| crystal | system | functional | remark | ²⁹Si isotropic hf coupling (Axx + Ayy + Azz)/3 [MHz] | axial spin-dipolar term b of the ²⁹Si A-tensor (A∥ = a_iso + 2b) [MHz] |
|---|---|---|---|---|---|
| Si (silicon) | interstitial Ti atom (Ti(i)), charge +1, spin 3/2, about Td symmetry, nucleus: Si with 4 Si at 2.33 to 2.42 Å and 1 Ti at 2.47 Å, 2.47 Å from the atom with the most spin, mean of 4 alike | DD-PBE0 on HSE06 geometries | the isotropic part lacks core polarization | 3.15 | -0.77 |